Within PBEsol on HSE06 geometries, an O vacancy (charge 0; 1.6 Å into the amorphous SiO2 from the SiO2/HfO2 interface nearest the channel's upper face; nearest its centre are Si at 1.1 Å, Si at 1.3 Å and O at 2.1 Å) in a stack of HfO2/SiO2 gate stack on Si(001) (remark: atoms' shifts narrowly missed their lab check; one small model of the interface) is found to have a defect-induced initial-state O 1s CLS of a single atom at 2.7 Å from the centre of the defect of 0.09 eV, a defect-induced initial-state O 1s CLS of a single atom at 3.1 Å from the centre of the defect of 0.19 eV, a defect-induced initial-state Si 2p CLS of a single atom at 3.2 Å from the centre of the defect of 0.67 eV, a defect-induced initial-state O 1s CLS of a single atom at 3.2 Å from the centre of the defect of -1.36 eV, a defect-induced initial-state Si 2p CLS of a single atom at 3.5 Å from the centre of the defect of 0.06 eV and a defect-induced initial-state O 1s CLS of a single atom at 3.6 Å from the centre of the defect of 0.24 eV.
Within PBEsol on HSE06 geometries, a C vacancy (charge +2; 1.3 Å into the 4H-SiC from the interface at the Si face (0001) of 4H-SiC; nearest its centre are O at 0.3 Å, Si at 1.9 Å and Si at 2.0 Å) in a stack of SiO2 on the polar planes of SiC (4H polytype) (remark: atoms' shifts narrowly missed their lab check; one small model of the interface; atoms move off their sites) is found to have a defect-induced initial-state O 1s CLS of a single atom at 0.3 Å from the centre of the defect of 3.34 eV, a defect-induced initial-state Si 2p CLS of a single atom at 1.9 Å from the centre of the defect of 1.83 eV, an initial-state Si 2p core-level shift (CLS) in binding energy due to the defect for a single atom at 2.0 Å from its centre (lower in value of 2 inequivalent sites there) of 1.59 eV, a defect-induced Si 2p BE shift without final-state effects (one atom 2.0 Å from the defect center, higher signed value of the 2 site types there) of 1.66 eV, a defect-induced initial-state Si 2p CLS of a single atom at 2.4 Å from the centre of the defect of 1.62 eV and a defect-induced initial-state O 1s CLS of a single atom at 2.8 Å from the centre of the defect of 1.15 eV.
Within PBEsol on HSE06 geometries, an O vacancy (charge +1; spin moment 1 μB; 0.7 Å into the monoclinic HfO2 from the interface; nearest its centre are Hf at 1.9 Å, Hf at 1.9 Å and O at 2.3 Å) in a stack of monoclinic HfO2(001) on amorphous SiO2 (remark: atoms' shifts narrowly missed their lab check; one small model of the interface) is found to have a defect-induced initial-state O 1s CLS of a single atom at 3.4 Å from the centre of the defect of 0.31 eV, a defect-induced initial-state O 1s CLS of a single atom at 3.6 Å from the centre of the defect of 0.37 eV and a defect-induced initial-state Hf 4f CLS of a single atom at 3.7 Å from the centre of the defect of 0.30 eV.
Within PBEsol on HSE06 geometries, an O vacancy with added H (charge +3; 1.6 Å into the amorphous InGaZnO4 from the interface; nearest its centre are H at 0.0 Å, O at 1.0 Å and Zn at 2.5 Å) in a stack of bilayer of a-Al2O3 on top of a-InGaZnO4 (remark: atoms' shifts narrowly missed their lab check; one small model of the interface; includes a wider rearrangement of the stack; an unsure alignment; atoms move off their sites; the passivant doesn't stay bonded at the defect) is found to have a defect-induced initial-state O 1s CLS of a single atom at 3.4 Å from the centre of the defect of 0.53 eV, a defect-induced initial-state Ga 2p CLS of a single atom at 3.4 Å from the centre of the defect of 0.59 eV, a defect-induced initial-state In 3d CLS of a single atom at 3.4 Å from the centre of the defect of 0.67 eV and a defect-induced initial-state O 1s CLS of a single atom at 3.6 Å from the centre of the defect of 1.19 eV.